Simulation summary

According to HSE06, a N–H defect pair (N_O–H_i) in cubic Y2O3 (Ia-3) (defect charge +1, electron spin 1/2, point symmetry ~C1) (remark: this charge is never the stable one) has a spin population summed over all H atoms of 0.05 electrons, a spin population summed over all N atoms of 0.73 electrons, a spin population summed over all O atoms of 0.20 electrons and a spin population summed over all Y atoms of 0.02 electrons.